compound; symmetry; method; remark; result; experiment
Ag8Au3; C2/m; DFT (r2SCAN); -; formation energy -0.06 eV per atom; -
CsTcHCl6; Cm; r2SCAN+rVV10; -; "mean Bader charge (Cs) 0.89 e; mean Bader charge (Tc) 1.71 e; mean Bader charge (H) 0.42 e; mean Bader charge (Cl) -0.50 e"; -
V2Rh5Pt5; C2/m; DFT (r2SCAN); -; "reflectance (450 nm) 75 %; reflectance (550 nm) 75 %; reflectance (633 nm) 75 %; reflectance (650 nm) 75 %"; -
zinc-blende CoO; -; r2SCAN+U shifted to the HSE06 gap; -; "direct absorption at 589 nm 0.00 per μm; efficiency of an ideal solar cell 0.5 μm thick by direct absorption 4.7 %"; -
CoPaTe2; P1; r2SCAN+rVV10 shifted to the HSE06 gap; -; "refractive index at 589 nm (at 33° from c) 4.01; refractive index at 589 nm (at 53° from b) 4.38; refractive index at 589 nm (at 39° from b) 4.80"; -
Y2AgBi4; P-4m2; r2SCAN+rVV10; -; "colour CIELAB (L*) 74; colour CIELAB (a*) 1; colour CIELAB (b*) -4; colour CIELAB (C*) 4"; -
LaMg5; P6/mmm; DFT (r2SCAN); -; "electrons per atom (filled shells, La 5d) 2.9; band centre from the Fermi level (filled shells, La 5d) -1.23 eV; electrons per atom (filled shells, La 4f) 0.1; band centre from the Fermi level (filled shells, La 4f) -0.80 eV"; -
Y4IrGe3; Pmm2; DFT (r2SCAN); -; "absorption of a small sphere in water (400 to 700 nm) 17 μm²/μm³; absorption of a small sphere in water (700 to 1350 nm) 6.4 μm²/μm³"; -
Y2NiAg; Amm2; DFT (r2SCAN); -; calculated band gap 0.00 eV; -
SrCaAl2Si2N6; P1; DFT (r2SCAN); -; "mean Bader basin volume (Sr) 16.2 Å³; mean Bader basin volume (Ca) 12.5 Å³; mean Bader basin volume (Al) 3.8 Å³; mean Bader basin volume (Si) 3.3 Å³; mean Bader basin volume (N) 16.9 Å³"; -
CsNO3; P3_1; DFT (r2SCAN); -; formation energy -1.07 eV per atom; formation enthalpy -506 kJ/mol (298 K)
Na3LiPa2Se6; C2/m; r2SCAN+rVV10 shifted to the HSE06 gap; -; "calculated onset above band gap 0.00 eV; onset of direct absorption at 10 per μm 4.21 eV; direct absorption at 589 nm 0.00 per μm; efficiency of an ideal solar cell 0.5 μm thick by direct absorption 12.5 %"; -
TaPt5Cu2; I4/mmm; DFT (r2SCAN); -; "unscreened plasma energy of free electrons 3.45 eV; least unscreened plasma energy over polarisations 3.39 eV; lowest plasmon 21.69 eV; sunlight absorbed by an opaque piece 39 %; daylight through a 10 nm film 15 %; width of hyperbolic range 0.00 eV"; -
Cs4Mn3F10; I4/mmm; r2SCAN+U; -; volume 17.7 Å³ per atom; -
Fr3K2AgSb2; R-3m; r2SCAN+rVV10 shifted to the HSE06 gap; -; "calculated onset above band gap 0.39 eV; onset of direct absorption at 10 per μm 2.13 eV; direct absorption at 589 nm 9.0 per μm; efficiency of an ideal solar cell 0.5 μm thick by direct absorption 20.2 %"; -
MgPdZn2Ga; Cmcm; DFT (r2SCAN); -; "electrons per atom (filled shells, Pd 4d) 9.5; band centre from the Fermi level (filled shells, Pd 4d) -3.99 eV; electrons per atom (filled shells, Zn 3d) 10; band centre from the Fermi level (filled shells, Zn 3d) -7.78 eV; electrons per atom (filled shells, Ga 4s) 1.5; band centre from the Fermi level (filled shells, Ga 4s) -6.68 eV"; -
RbKPtS2; Imm2; r2SCAN+rVV10; -; "quadrupole coupling size (K) 1.87 MHz; highest NQR line (K) 1.07 MHz; field gradient Vzz (S) -10.6 ×10²¹ V/m²; field gradient's asymmetry (S) 0.60; quadrupole coupling size (S) 17.8 MHz; highest NQR line (S) 9.42 MHz"; -
C4H6N2O7SSr; P-1; r2SCAN+rVV10; -; "electrons per atom (filled shells, H 1s) 0.4; band centre from the valence band top (filled shells, H 1s) -6.58 eV; electrons per atom (filled shells, S 3p) 3.2; band centre from the valence band top (filled shells, S 3p) -3.52 eV"; -
Rh2CrGe; Fm-3m; DFT (r2SCAN); -; "plasma frequency 3.08 eV; rms Fermi velocity 3.26 ×10⁵ m/s; resistivity times mean free path 18.7 ×10⁻¹⁶ Ω m²; spin polarisation of current 60 %"; -
SrGe3Cl8; Cm; r2SCAN+rVV10; -; mean electron effective mass 0.84 electron masses; -
BaAg2ZnSn; Imm2; DFT (r2SCAN); -; "nearest neighbours (Ag–Zn) 2.64 Å; nearest neighbours (Zn–Sn) 2.74 Å; nearest neighbours (Ba–Ag) 3.54 Å"; -
HfTiRhIr; F-43m; DFT (r2SCAN); elastically unstable; density 13.4 g/cm³; -
Zr6WGa2; P-62m; DFT (r2SCAN); -; "colour CIELAB (L*) 78; colour CIELAB (a*) 0.00; colour CIELAB (b*) 4; colour CIELAB (C*) 4"; -
CuAl2Cl8; P21/c; r2SCAN+U+rVV10; -; "nearest neighbours (Al–Cl) 2.09 Å; nearest neighbours (Cu–Cl) 2.31 Å"; -